Simulation summary

formula, symmetry, theory, result
NbTi₂Te₆, C2/m, r²SCAN+rVV10, elastic constant (C11) 38.9 GPa; elastic constant (C12) 15.0 GPa; elastic constant (C13) 27.4 GPa; elastic constant (C22) 85.9 GPa; elastic constant (C23) 16.0 GPa; elastic constant (C33) 49.7 GPa
PdCs₄P₂S₈, P1̄, r²SCAN+rVV10, elastic constant (C24) -2.4 GPa; elastic constant (C25) 1.8 GPa; elastic constant (C26) -1.0 GPa; elastic constant (C34) -6.6 GPa; elastic constant (C35) 4.1 GPa; elastic constant (C36) 0.4 GPa
Ga₂ZnMg₆, C2/m, r²SCAN, elastic constant (C46) -0.3 GPa
Zn₉PdIr₂, P4/mmm, r²SCAN, elastic constant (C11) 192 GPa; elastic constant (C12) 134 GPa; elastic constant (C13) 132 GPa; elastic constant (C33) 194 GPa; elastic constant (C44) 75.7 GPa; elastic constant (C66) 79.2 GPa
Sr3Ta2MoO9, P-3m1, r²SCAN+U, elastic constant (C11) 290 GPa; elastic constant (C12) 113 GPa; elastic constant (C13) 141 GPa; elastic constant (C33) 270 GPa; elastic constant (C44) 118 GPa; elastic constant (C14) -37.6 GPa
MnAlO₅P, P2₁/c, r²SCAN+U, elastic constant (C44) 41.9 GPa; elastic constant (C55) 27.4 GPa; elastic constant (C66) 48.4 GPa; elastic constant (C15) 7.9 GPa; elastic constant (C25) -0.7 GPa; elastic constant (C35) 17.9 GPa
Bi₄As₃Se, Pm, r²SCAN+rVV10, elastic constant (C44) 26.6 GPa; elastic constant (C55) 28.5 GPa; elastic constant (C66) 15.7 GPa; elastic constant (C15) -17.7 GPa; elastic constant (C25) 21.6 GPa; elastic constant (C35) -2.1 GPa
CaNi2Ge, P63/mmc, r²SCAN, elastic constant (C11) 214 GPa; elastic constant (C12) 82.6 GPa; elastic constant (C13) 24.5 GPa; elastic constant (C33) 112 GPa; elastic constant (C44) 19.5 GPa
La₆P₂Se₃S, C2/m, r²SCAN+rVV10, elastic constant (C44) 79.0 GPa; elastic constant (C55) 35.1 GPa; elastic constant (C66) 29.9 GPa; elastic constant (C15) 23.1 GPa; elastic constant (C25) -12.5 GPa; elastic constant (C35) -10.0 GPa
Mn3FeAs4, P2/m, r²SCAN, elastic constant (C44) 31.1 GPa; elastic constant (C55) 64.6 GPa; elastic constant (C66) 63.3 GPa; elastic constant (C15) 0.3 GPa; elastic constant (C25) 0.1 GPa; elastic constant (C35) 1.2 GPa
LaNiRhP2, P4/nmm, r²SCAN, elastic constant (C11) 229 GPa; elastic constant (C12) 97.4 GPa; elastic constant (C13) 108 GPa; elastic constant (C33) 229 GPa; elastic constant (C44) 82.8 GPa; elastic constant (C66) 50.3 GPa
In₂Zn₃O₆, P1, r²SCAN, elastic constant (C45) -0.4 GPa; elastic constant (C46) -4.7 GPa; elastic constant (C56) 0.1 GPa
ZnMg₅, Pmma, r²SCAN, elastic constant (C11) 82.3 GPa; elastic constant (C12) 27.9 GPa; elastic constant (C13) 23.9 GPa; elastic constant (C22) 62.0 GPa; elastic constant (C23) 30.9 GPa; elastic constant (C33) 81.9 GPa
V₈BaO₁₆, P1̄, r²SCAN+U, elastic constant (C24) -14.7 GPa; elastic constant (C25) 9.3 GPa; elastic constant (C26) 1.6 GPa; elastic constant (C34) 9.0 GPa; elastic constant (C35) 15.5 GPa; elastic constant (C36) -7.4 GPa
PaP2, P4/nmm, r²SCAN, elastic constant (C11) 226 GPa; elastic constant (C12) 88.5 GPa; elastic constant (C13) 86.6 GPa; elastic constant (C33) 192 GPa; elastic constant (C44) 62.6 GPa; elastic constant (C66) 87.1 GPa
Pd₄BaO₈, R3̄m, r²SCAN, elastic constant (C11) 186 GPa; elastic constant (C12) 69.0 GPa; elastic constant (C13) 42.4 GPa; elastic constant (C33) 98.6 GPa; elastic constant (C44) 16.0 GPa; elastic constant (C14) -5.1 GPa
RbNbO₅AsCl, P4/nmm, r²SCAN, elastic constant (C11) 164 GPa; elastic constant (C12) 26.4 GPa; elastic constant (C13) 9.2 GPa; elastic constant (C33) 38.1 GPa; elastic constant (C44) 0.3 GPa; elastic constant (C66) 23.1 GPa
NbCsSBr₄, C2, r²SCAN+rVV10, elastic constant (C46) -0.5 GPa
La4GeSb2Te, P2/m, r²SCAN+rVV10, elastic constant (C46) 19.1 GPa
WLaO₄F, C2/m, r²SCAN, elastic constant (C11) 98.9 GPa; elastic constant (C12) 29.7 GPa; elastic constant (C13) 63.6 GPa; elastic constant (C22) 136 GPa; elastic constant (C23) 25.8 GPa; elastic constant (C33) 113 GPa
Ca₅C₂Se, Cm, r²SCAN, elastic constant (C44) 8.4 GPa; elastic constant (C55) 14.7 GPa; elastic constant (C66) 10.0 GPa; elastic constant (C15) -0.7 GPa; elastic constant (C25) -0.6 GPa; elastic constant (C35) 0.2 GPa
ZrTlPS₅, P1̄, r²SCAN+rVV10, elastic constant (C44) 8.8 GPa; elastic constant (C55) 8.4 GPa; elastic constant (C66) 8.0 GPa; elastic constant (C14) 4.3 GPa; elastic constant (C15) 1.0 GPa; elastic constant (C16) 2.6 GPa
Al₈Pd₃La₃, C2/m, r²SCAN, elastic constant (C11) 162 GPa; elastic constant (C12) 57.6 GPa; elastic constant (C13) 39.3 GPa; elastic constant (C22) 167 GPa; elastic constant (C23) 65.5 GPa; elastic constant (C33) 156 GPa
La4IrGe2, C2/m, r²SCAN, elastic constant (C46) -3.8 GPa